DFT results

CsVI3 [P63/mmc] was studied in r2SCAN+U+rVV10 and HSE06, where its ion-clamped dielectric constant equals 3.78, its ionic part of the relative permittivity equals 3.07, its refractive index n equals 1.94, its birefringence δ equals 0.078, its reflectivity below the band gap equals 0.103 and its electronic polarisability equals 22.1 Å³ per formula unit. Within DFT-r2SCAN, ZnInAlS4 [I-4] is found to have an ion-clamped dielectric constant of 5.10, an ionic part of the relative permittivity of 3.21, a refractive index n of 2.26, a birefringence δ of 0.014, a reflectivity below the band gap of 0.149 and an electronic polarisability of 21.9 Å³ per formula unit. Within r2SCAN and r2SCAN+rVV10, Ga2Se5 [I4/m] is found to have an ion-clamped dielectric constant of 9.68, an ionic part of the relative permittivity of 13.7, a refractive index n of 3.11, a birefringence δ of 0.596, a reflectivity below the band gap of 0.264 and an electronic polarisability of 30.2 Å³ per formula unit. Within DFT-HSE06, BaSrTeSe [R3m] is found to have an ion-clamped dielectric constant of 5.04, a refractive index n of 2.25, a birefringence δ of 0.000, a reflectivity below the band gap of 0.147 and an electronic polarisability of 20.0 Å³ per formula unit. marcasite iron(II) disulfide [Pnnm] was studied in DFT-r2SCAN, where its ion-clamped dielectric constant equals 15.3, its ionic part of the relative permittivity equals 3.39, its refractive index n equals 3.91, its birefringence δ equals 0.357, its reflectivity below the band gap equals 0.351 and its electronic polarisability equals 7.98 Å³ per formula unit. When FeS2 (Pa-3) is measured, the electronic permittivity is 21.32 (infrared reflectivity oscillator fit) and the refractive index is 2.6 (at 550 nm). Within r2SCAN and PBEsol+U, CaCu3Pt4O12 [Im-3] (remark: has imaginary modes) is found to have an ion-clamped dielectric constant of 12.8, a refractive index n of 3.58, a birefringence δ of 0.000, a reflectivity below the band gap of 0.318, an electronic polarisability of 40.2 Å³ per formula unit and a highest polar longitudinal optical phonon frequency of 670 cm^-1. Li6BeZrF12 [I41/amd] was studied in DFT-r2SCAN (remark: has imaginary modes), where its ion-clamped dielectric constant equals 2.10, its refractive index n equals 1.45, its birefringence δ equals 0.005, its reflectivity below the band gap equals 0.033, its electronic polarisability equals 12.6 Å³ per formula unit and its highest polar longitudinal optical phonon frequency equals 836 cm^-1. Within DFT-HSE06, Co2VO3(PO4) [Cm] is found to have an ion-clamped dielectric constant of 3.99, a refractive index n of 2.00, a birefringence δ of 0.058, a reflectivity below the band gap of 0.111 and an electronic polarisability of 14.9 Å³ per formula unit. Within DFT-HSE06, Zn2MnF6 [R3] is found to have an ion-clamped dielectric constant of 2.20, a refractive index n of 1.48, a birefringence δ of 0.011, a reflectivity below the band gap of 0.038 and an electronic polarisability of 7.94 Å³ per formula unit. Within DFT-HSE06, FeVF6 [R-3] is found to have an ion-clamped dielectric constant of 2.68, a refractive index n of 1.64, a birefringence δ of 0.024, a reflectivity below the band gap of 0.058 and an electronic polarisability of 8.57 Å³ per formula unit. Sr2ZnSbAs [Cmc2_1] was studied in r2SCAN and r2SCAN+rVV10, where its ion-clamped dielectric constant equals 10.1, its ionic part of the relative permittivity equals 6.70, its refractive index n equals 3.18, its birefringence δ equals 0.038, its reflectivity below the band gap equals 0.272 and its electronic polarisability equals 26.2 Å³ per formula unit. Within r2SCAN and r2SCAN+rVV10, Nb3SBr7 [P3m1] is found to have an ion-clamped dielectric constant of 6.28, an ionic part of the relative permittivity of 1.72, a refractive index n of 2.51, a birefringence δ of 0.422, a reflectivity below the band gap of 0.184 and an electronic polarisability of 42.2 Å³ per formula unit.